KV(SO4)2 [C2/m]
functional: r2SCAN+U
modulus of the vanadium nuclear quadrupole coupling e²Qq/h: 9.24 MHz
highest zero-field quadrupole resonance frequency of the V nuclei: 1.81 MHz
electric field gradient V_zz at S: -2.90 ×10²¹ V/m²
η_Q(S): 0.00
modulus of the sulfur nuclear quadrupole coupling e²Qq/h: 4.87 MHz
highest zero-field quadrupole resonance frequency of the S nuclei: 2.43 MHz

HfZr₂InN [P4/mmm]
functional: r2SCAN
modulus of the zirconium nuclear quadrupole coupling e²Qq/h: 52.7 MHz
highest zero-field quadrupole resonance frequency of the Zr nuclei: 15.8 MHz
electric field gradient V_zz at In: -2.07 ×10²¹ V/m²
η_Q(In): 0.00
modulus of the indium nuclear quadrupole coupling e²Qq/h: 38.6 MHz
highest zero-field quadrupole resonance frequency of the In nuclei: 6.44 MHz

NbV₂Pd₈ [C2/m]
functional: r2SCAN
modulus of the vanadium nuclear quadrupole coupling e²Qq/h: 1.05 MHz
highest zero-field quadrupole resonance frequency of the V nuclei: 0.208 MHz

HfNb₂Fe [Cmcm]
functional: r2SCAN
modulus of the niobium nuclear quadrupole coupling e²Qq/h: 21.6 MHz
highest zero-field quadrupole resonance frequency of the Nb nuclei: 3.48 MHz
electric field gradient V_zz at Fe: 5.43 ×10²¹ V/m²
η_Q(Fe): 0.32

SrIn₂UBr₈ [P1̄]
functional: r2SCAN+U
modulus of the indium nuclear quadrupole coupling e²Qq/h: 135 MHz
highest zero-field quadrupole resonance frequency of the In nuclei: 21.6 MHz

SrIrPdSn₂ [P4/nmm]
functional: r2SCAN
modulus of the palladium nuclear quadrupole coupling e²Qq/h: 127 MHz
highest zero-field quadrupole resonance frequency of the Pd nuclei: 38.0 MHz

ScVCo₂Sb₂ [Pmn2₁]
functional: r2SCAN
modulus of the vanadium nuclear quadrupole coupling e²Qq/h: 1.77 MHz
highest zero-field quadrupole resonance frequency of the V nuclei: 0.379 MHz

Ta2NbSe2S4 [Cm]
functional: r2SCAN+rVV10
modulus of the niobium nuclear quadrupole coupling e²Qq/h: 56.8 MHz
highest zero-field quadrupole resonance frequency of the Nb nuclei: 9.46 MHz
electric field gradient V_zz at Se: -7.15 ×10²¹ V/m²
η_Q(Se): 0.05